{"formula": "ScAlSe2Te", "sg": "Imm2", "xc": "HISS", "energy of mixing from Sc2Se2Te and Al2Se2Te in the Immm structure [meV/atom]": 34.68}
{"formula": "ScAl3Se4Te2", "sg": "C2", "xc": "rVV10", "remark": "doubtful: it includes the strain energy of another functional's geometry", "energy of mixing from Sc2Se2Te and Al2Se2Te in the Immm structure [meV/atom]": 18.28}